{"compound": "orthorhombic TaWMo2Se8", "space_group": "#44", "method": "SCAN+rVV10", "electronic density of states near the Fermi level (within about 0.4 eV) [states/eV per atom]": 0.252}
{"compound": "cubic Sc3SiC", "space_group": "#221", "system": "neutral oxygen interstitial, 40-atom supercell", "method": "HSE06", "remark": "doubtful: the cells may differ in a second way, such as a distortion that only some of them made, so their differences needn't come from the stated change", "electronic density of states near the Fermi level (within about 0.4 eV) [states/eV per atom]": 0.401}
{"compound": "CrIn2S4", "space_group": "Imma", "method": "r2SCAN", "electronic density of states near the Fermi level (within about 0.4 eV) [states/eV per atom]": 0.311, "spin polarization near the Fermi level [%]": 46.91, "maximum local spin moment [Bohr magnetons]": 3.410}
{"compound": "tetragonal La2Cu4Ge3As", "space_group": "#99", "system": "bismuth atom occupying a germanium lattice site (site 1 of 3), site fraction 1/9", "method": "HSE06", "electronic density of states near the Fermi level (within about 0.4 eV) [states/eV per atom]": 0.211}